DFT results

crystal	space group	case	method	remark	result
Cd<sub>4</sub>Pt<sub>2</sub>Y<sub>3</sub>	C2/m, #12	-	PET-OMAD-S (machine-learned potential)	-	energy of formation -0.67 eV per atom
AlCuRh<sub>2</sub>	P4/mmm, #123	Ga<sub>Al</sub> defect, substitution level 1/8	PBEsol	-	density of states within about 0.4 eV of the Fermi level 0.835 states/eV per atom
In<sub>2</sub>BiSbTe<sub>6</sub>	-	nanosheet	r2SCAN+rVV10	doubtful	electron affinity 4.67 eV
AlIrSc<sub>2</sub>	P4/mmm, #123	(110) slab, t<sub>film</sub> = 9.3 Å	r²SCAN	-	surface energy 1.51 J/m²